r2SCAN+rVV10 predicts that Ru/Cu(110) (single adatom, 1.5% biaxial compression) has a shortest interatomic distance to Cu at the equilibrium adsorption site (lowest in energy) of 2.46 Å, an adatom height at the lowest-energy site, relative to the outermost atom of the clean surface of 1.22 Å, a net atomic charge from Bader analysis at the most stable site of -0.04 e and a magnitude of the Hirshfeld atomic spin population N↑ − N↓ of the adatom at the minimum-energy site of 2.19 μB.